Calculated properties

r2SCAN gives the platinum tin silicide PtSnSi (space group R-3m) (remark: metallic, and in good metals electrons carry most of the heat) an electronic thermal conductivity by Wiedemann Franz at 300 K of 45 W/(m K), a bulk over shear modulus of 3.33, a longitudinal sound speed of 3.58 km/s, a transverse sound speed of 1.66 km/s, a mean sound speed of 1.87 km/s, a Debye temperature of 206 K and a minimum lattice thermal conductivity of 0.52 W/(m K).
r2SCAN gives Pd3Bi2S2 (space group I213) a mean Bader basin volume (Pd) of 18.1 Å³, a mean Bader basin volume (Bi) of 25.1 Å³ and a mean Bader basin volume (S) of 21.6 Å³.
r2SCAN predicts that the erbium rhodium silicide ErRh3Si2 (space group P6/mmm) has a states at the Fermi level of 0.25 per eV per atom.
r2SCAN+rVV10 predicts that C30H18N10PtS6 (space group P-1) has an electrons per atom (filled shells, H 1s) of 0.7, a band centre from the valence band top (filled shells, H 1s) of -6.03 eV, an electrons per atom (filled shells, S 3p) of 4.1 and a band centre from the valence band top (filled shells, S 3p) of -2.93 eV.
r2SCAN predicts that LaAgSn intermetallic (space group P-6m2) has a field gradient Vzz (La) of -1.30 ×10²¹ V/m², a field gradient's asymmetry (La) of 0.00, a quadrupole coupling size (La) of 6.48 MHz, a highest NQR line (La) of 1.39 MHz, a field gradient Vzz (Ag) of 13.2 ×10²¹ V/m² and a field gradient's asymmetry (Ag) of 0.00.
r2SCAN gives Ag6AuZn (space group Amm2) a states at Fermi level with spin-orbit coupling of 0.28 per eV per atom.
r2SCAN gives Pt2Cu5Au2 intermetallic (space group C2/m) a permittivity at 633 nm (ε1) of -8.5 and a permittivity at 633 nm (ε2) of 18.
r2SCAN predicts that the silver ruthenium oxide Ag3RuO4 (space group P4122) has a field gradient Vzz (Ru) of 1.84 ×10²¹ V/m², a field gradient's asymmetry (Ru) of 0.58, a quadrupole coupling size (Ru) of 20.5 MHz and a highest NQR line (Ru) of 5.82 MHz.